Simulation summary

With r2SCAN+D3(BJ), we obtain for $\mathrm{I_{Cl}}$ in a sheet of ClSbSe (1/12 substitution) (remark: doubtful) an electron affinity (EA) of 4.37 eV.

With DFT (r2SCAN), we obtain for a (100) slab of rubidium nickel bromide Rb$_{2}$NiBr$_{5}$ (space group I4mm, no. 107) (14.9 Å thick film) an electron affinity (EA) of 5.83 eV.

With hybrid DFT (HSE06), we obtain for a (100) thin film of cesium rubidium calcium chloride CsRbCaCl$_{4}$ (thickness: approx. 8 Å) an electron affinity (EA) of 1.15 eV.

With DFT (r2SCAN), we obtain for a (100) slab of ordered In$_{0.8}$Ga$_{0.2}$N (space group Imm2, no. 44) (6.9 Å thick film) an electron affinity (EA) of 4.54 eV.

Calculations on a (11$\bar{2}$0) slab of sodium beryllium phosphide NaBeP (space group P$\bar{6}$m2, no. 187) (9.1 Å thick film) with DFT (LDA) yield an electron affinity (EA) of 3.56 eV.

Calculations on a (001) slab of cobalt vanadium oxide CoVO$_{4}$ (space group C2/m, no. 12) (17.8 Å thick film) with hybrid DFT (HSE06) yield an electron affinity (EA) of 4.97 eV.

With TM, we obtain for a (010) slab of ordered Mg$_{0.5}$Cd$_{0.5}$Se$_{0.5}$Te$_{0.5}$ (space group Cc, no. 9) (8.8 Å thick film) an electron affinity (EA) of 3.63 eV.

With DFT (r2SCAN), we obtain for a (010) slab of ordered CdSe$_{0.5}$Te$_{0.5}$ (space group Cm, no. 8) (6.7 Å thick film) an electron affinity (EA) of 3.73 eV.

Calculations on a (100) slab of Cd$_{2}$HgSSe$_{2}$ (space group I$\bar{4}$m2, no. 119) (4.3 Å thick film) with PBEsol+D3 yield an electron affinity (EA) of 3.85 eV.

Calculations on the orthorhombic BaCaHgBi₂ (010) surface (space group Cmc2₁) (film thickness 9.3 Å) with DFT-PBEsol yield an electron affinity (EA) of 2.18 eV.

Calculations on a two-dimensional (2D) nanosheet of Hf$_{3}$S$_{3}$Se$_{2}$Te (space group R3, no. 146) (N = 2 layers) with HSE06+D3 (remark: doubtful) yield an electron affinity (EA) of 4.78 eV.

Calculations on a two-dimensional (2D) nanosheet of nickel sulfide NiS$_{2}$ (space group P2$_{1}$/c, no. 14) (N = 4 layers) with DFT (LDA) yield an electron affinity (EA) of 4.96 eV.

Calculations on a two-dimensional (2D) nanosheet of F$_{2}$I$_{2}$O$_{6}$Sn (space group P2$_{1}$, no. 4) (1L) with r2SCAN+SOC yield an electron affinity (EA) of 3.46 eV.

With DFT (LDA), we obtain for a (001) slab of cesium potassium oxide CsKO (space group C2/m, no. 12) (6.8 Å thick film) an electron affinity (EA) of 1.67 eV.

Calculations on a (11$\bar{2}$0) slab of ordered GaP$_{0.5}$Sb$_{0.5}$ (space group P3m1, no. 156) (10.2 Å thick film) with DFT-PBEsol yield an electron affinity (EA) of 3.96 eV.

Calculations on a (010) slab of ordered Mg$_{0.5}$Cd$_{0.25}$Zn$_{0.25}$Se (space group Cm, no. 8) (10.4 Å thick film) with HISS yield an electron affinity (EA) of 3.46 eV.

With DFT (r2SCAN), we obtain for a (100) slab of Cs$_{4}$HITe (space group I4mm, no. 107) (14.1 Å thick film) an electron affinity (EA) of 1.19 eV.

Calculations on a (001) slab of rock-salt SSr (space group Fm$\bar{3}$m, no. 225) (14.9 Å thick film) with DFT-PBEsol yield an electron affinity (EA) of 2.23 eV.

Calculations on a (001) slab of Si (space group P2$_{1}$/m, no. 11) (15.7 Å thick hydrogen-passivated film) with WC yield an electron affinity (EA) of 3.95 eV.

With DFT (r2SCAN), we obtain for a (010) slab of sodium mercury fluoride Na$_{2}$HgF$_{4}$ (space group C2/m, no. 12) (6.8 Å thick film) an electron affinity (EA) of 3.94 eV.

Calculations on a two-dimensional (2D) nanosheet of ordered GaTe$_{0.25}$Se$_{0.25}$S$_{0.5}$ with DFT (r2SCAN) (remark: doubtful) yield an electron affinity (EA) of 3.89 eV.

With HISS, we obtain for a (11$\bar{2}$0) slab of calcium silver sulfide CaAg$_{2}$S$_{2}$ (space group P$\bar{3}$m1, no. 164) (6.2 Å thick film) an electron affinity (EA) of 3.18 eV.

Calculations on a (010) slab of tin tantalum niobium oxide SnTaNbO$_{6}$ (space group Cm, no. 8) (5.8 Å thick film) with HSEsol yield an electron affinity (EA) of 3.65 eV.

Calculations on a (010) slab of ordered Mg$_{0.2}$Cd$_{0.2}$Zn$_{0.6}$Te (space group Cm, no. 8) (4.4 Å thick film) with hybrid DFT (HSE06) yield an electron affinity (EA) of 2.83 eV.